Computed values

InBa$_4$O, (001) slab, ~9 Å thick, indexed on the ordered crystal's axes, outermost Ba replaced by Sr
functional: GGA-PBEsol
vacuum work function: 2.4 eV

rutile-type CrO$_2$, (100) surface, 11.0 Å thick film
functional: vdW-DF-cx
vacuum work function: 6.0 eV